Simulation summary

formula & space group & case & functional & remark & result \\
\hline
wurtzite-structure Zn$_{0.67}$Mg$_{0.33}$O with 12.5% cation-site occupancy by yttrium and 6.25% charge-compensating metal-site vacancies & - & σ = 0, single SQS configuration, Zn$_{23}$Mg$_{16}$Y$_{6}$O$_{48}$ & r²SCAN+rVV10 & not checked against measurements & longitudinal acoustic velocity along c (open circuit) 6.04 km/s \\
the reaction BO* → B* + O* on Si-terminated PtSi(011) (axes b < a < c) & - & - & RPBE//rev-vdW-DF2 & - & reaction barrier measured from the adsorbed reactant 2.45 eV \\
*SiHI$_{2}$ → *SiI$_{2}$ + *H on C54-TiSi$_{2}$(111) (Si-terminated) & - & - & optB88-vdW//rev-vdW-DF2 & the same calculation in rev-vdW-DF2 missed its lab check & reaction barrier measured from the adsorbed reactant 0.32 eV \\
H-adsorbed a-InGaZnO$_{4}$ (surface density 12.0 H nm⁻², no preadsorbed species) & - & surface area of 1.16 nm² per cell & r²SCAN+rVV10 & a rebuilt layer, which a real surface needn't reach; from a provisional projection; one patch of a glass that a learned potential made & average Zn-O back-bond ICOHP before surface modification (bonds that stay intact, surface Zn that receives 1 added H) -2.02 eV; final-state average ICOHP of the unbroken back bonds to O of surface Zn atoms having 1 added H neighbours -1.81 eV \\
(2×1) phase of H on Si(100) with all dimers doubly occupied (one H per dimer atom) & - & ordered monolayer of the alkene C8H8 (Si-H* + R-CH=CH2 → Si-CH2CH2R*, R = phenyl), Γ = 3.38 molecules nm⁻², 2/cell & BEEF-vdW on rev-vdW-DF2 geometries & not checked against measurements & monolayer formation energy per molecule from the uncoated substrate and the vapor (negative values favorable) -1.42 eV \\
unsupported (001) nanosheet comprising 6 cationic layers of orthorhombic Pca21-Hf$_{0.5}$Zr$_{0.5}$O$_{2}$ & - & spontaneous polarization along c, Hf/Zr/Hf/Zr plane sequence, 3 H$_{2}$O/26 Å² adsorbed on each face, 1 H⁺/26 Å² shifted from the + face to the − face & r²SCAN+rVV10 & not checked against measurements & mean nearest-neighbor cation–anion distance in cation layer 1 from the polarization's positive face 2.136 angstrom; mean nearest-neighbor cation–anion distance in cation layer 2 from the polarization's positive face 2.141 angstrom; mean nearest-neighbor cation–anion distance in cation layer 3 from the polarization's positive face 2.140 angstrom; mean nearest-neighbor cation–anion distance in cation layer 4 from the polarization's positive face 2.140 angstrom; mean nearest-neighbor cation–anion distance in cation layer 5 from the polarization's positive face 2.141 angstrom; mean nearest-neighbor cation–anion distance in cation layer 6 from the polarization's positive face 2.136 angstrom \\
Ruddlesden-Popper Sr3Ti2O7 with 1 La for Sr and 1 Sc for Ti in 2 formula units & - & lowest arrangement found, stress-free, space group P1, the ideal Ruddlesden-Popper cell's axes a ≤ b & PBEsol on r²SCAN+rVV10 geometries & not checked against measurements & ⟨Z*$_{aa}$⟩ of O -2.88 e; mean Born charge of oxygen in the b direction -2.88 e; Born effective charge along c averaged over all O ions -2.71 e \\
amorphous In-Ga-Zn oxide (In:Ga:Zn = 1:3:6) & - & O atom (bonded to 4 Zn; 3.58 Å from the defect) at interstitial H (charge -1; as a hydroxyl; nearest metals Ga at 2.4 Å, Zn at 2.5 Å, Zn at 2.6 Å, Zn at 2.7 Å and Ga at 2.9 Å) & DFT (r2SCAN) & such values missed their lab check; a learned potential made the glass; metals trap two of the electrons, and in HSE06 such forms are almost never as stable as charge +1; includes a lasting rearrangement of the glass & ¹⁷O quadrupole coupling constant (C_Q) 0.70 MHz; EFG tensor asymmetry 0.68 \\
one Pd atom on substrate-free graphene with a V$_{6}$ hole (one C6 ring removed) and one H attached to each of its 6 rim atoms & - & - & HSE06+rVV10 on r²SCAN+rVV10 geometries & the same calculation in r2SCAN+rVV10 missed its lab check & E$_{ads}$ at the most favorable site, referenced to the isolated atom, positive for binding 1.38 eV; energy of the transition state for crossing the sheet, with the free atom as zero -0.50 eV; relative energy of the deepest site (zero: adatom on pristine sheet) -0.20 eV; energy relative to an adatom on the pristine sheet at the transition state for passing through 0.69 eV \\
bond scission of adsorbed C$_{2}$H$_{5}$ that gives C$_{2}$H$_{4}$* and H* on platinum (111) & - & - & r²SCAN+rVV10//rev-vdW-DF2 & not checked against measurements & ΔE$_{rxn}$ (species adsorbed separately) -0.41 eV \\
ZrSi2 & Cmcm & B on Si's site, the 4c Si site whose nearest neighbor is Si at 2.39 Å & DFT (r2SCAN) & - & ΔV$_{rel}$, 216-site supercell -8.5 Å^3; nearest defect atom–Si distance 2.09 angstrom; distance of the B defect atom from the centre of its site 0.27 angstrom; QTAIM charge of the B defect atom -1.60 e \\
layered hexagonal (held flat) GaN with Gd on 16.7% of the cation sites & - & clamped to the wurtzite phase's (0001) plane at +2% biaxial strain, one quasi-random Ga40Gd8N48 cell & HSE06 on r²SCAN+rVV10 geometries & not checked against measurements & energy difference from the wurtzite film, E − E$_{film}$(wurtzite) 383.0 meV per formula unit \\
gaseous Rh(acac)(CO)⁻ & - & doublet, anion of: (acetylacetonato)(carbonyl)rhodium & ωB97X-D3(BJ) & - & zero-point vibrational energy 3.258 eV \\
WO(C2H5)F3 adsorbed on W(110) & - & - & rev-vdW-DF2 & - & C–H bond distance in the adsorbate 1.18 angstrom; C-C bond length of the adsorbed species 1.52 angstrom; maximum W-F bond length within the adsorbate 2.11 angstrom; W–O bond distance in the adsorbate 2.14 angstrom \\
transition state of the gas-phase ligand exchange Ga(CH3)3 + SiH3N(CH3)2 → Ga(N(CH3)2)(CH3)2 + SiH3CH3 & - & on the singlet potential energy surface & ωB97X-D3(BJ) & - & absolute frequency of the imaginary mode 312 cm-1; length of the additional Ga-Si bond between the two reactants 2.86 angstrom; Mayer bond order of the additional Ga–Si bond between the two reactants 0.13; sum of Hirshfeld charges on the atoms of the first reactant 0.05 e \\
RhI(ads) → Rh(ads) + I(ads) on mixed Al/Rh-terminated RhAl(110) & - & - & rev-vdW-DF2 & this method missed its lab check & reaction barrier measured from the adsorbed reactant 0.37 eV \\
zinc-blende indium monophosphide & - & interstitial Al atom, q = +3, without phonon-carrier scattering & HSE06 (partly with r²SCAN force constants) + T-matrix and Boltzmann transport & the same calculation in r2SCAN missed its lab check on dopants that give free carriers; the defect's scattering is probably a little low & number density of defects degrading the 300 K lattice thermal conductivity by 10% 2e+18 cm^-3; number density of defects degrading the 300 K lattice thermal conductivity by 50% 3.1e+19 cm^-3 \\
ZrF$_{4}$(-111) in the β phase & - & reaction Zr* + 4 F* + 4 Sn(acac)2(g) → Zr vacancy + Zr(acac)4(g) + 4 SnF(acac)(g) at a top Zr atom (originally bonded to 6 F), surface area of 1.80 nm² per cell & RPBE//r²SCAN+rVV10 & r2SCAN+rVV10 missed its lab check on which materials etch & overall reaction energy per atom removed 0.23 eV \\
hydroxylated m-HfO$_{2}$(-111) slab with 2.3 singly coordinated and 2.3 bridge-bonded OH groups per nm² of surface & - & C atom (in CH3O3S; bonded to 3 H and S) of the adsorbed product of the step OH* + MeSO3H → O3SMe* + H2O, θ = 0.76 nm⁻² & r²SCAN on r²SCAN+rVV10 geometries & the product may have lower forms & net Bader charge of the carbon atom in the ground state -0.19 e; Bader atomic charge q(C) in the core-hole final state, hole charge counted -1.18 e; ΔN$_{Bader}$ of the adsorbate (core-hole state minus ground state, overestimates charge transfer) 0.12 \\
Ca-doped polar orthorhombic ZrO$_{2}$ (Pca2₁) with Ca on 3.12% of cation sites and charge-compensating vacancies on 1.56% of O sites & - & (111) thin film under +1% epitaxial strain, equal biaxial, one Zr$_{31}$CaO$_{63}$ SQS supercell, single-domain, Cartesian 1 along the longest lattice vector of the polar cell, 3 along +P with fluorite as the zero of polarization & r²SCAN+rVV10 & not checked against measurements & effective d$_{33}$ of a film clamped by its substrate, along the film normal -1.35 pm/V \\
gaseous Ir(acac) & - & name: (acetylacetonato)iridium & ωB97M-V without VV10//ωB97X-D3(BJ) & - & μ 2.39 D \\
a-SiO$_{2}$ with a surface OH coverage of 4.1 per nm² & - & bis(cyclopentadienyl)ruthenium adsorbed on a full inhibitor layer of (dimethylamino)trimethylsilane (bound by SiMe3(NMe2) + H* → SiC3H9* + C2H7N; 2.8 per nm²), less one molecule per cell,, cell footprint 1.45 nm², gas pressure set to 10 Pa & transition-state theory on rev-vdW-DF2//r²SCAN+rVV10 & not checked against measurements; one patch of a glass that a learned potential made; the slab has a lower form; with estimated vibrations & common logarithm of the fraction of sites occupied by the intact molecule at equilibrium at 250 °C, disregarding reactions -7.1 \\
W_ad on free-standing ML WSi$_{2}$N$_{4}$ & - & - & dielectric-dependent range-separated hybrid r²SCAN & - & charge state with the lowest formation energy at midgap E$_{F}$ 0.00 e; most positive stable charge state 1 e; lowest thermodynamically stable charge state -1 e \\
gas-phase reaction SiBr(CH3)3 → Si(CH3)3 + Br & - & - & CCSD(T)//PBE0-D3(BJ) & not checked against measurements & enthalpy change for the reaction at 298 K 419.8 kJ mol⁻¹ \\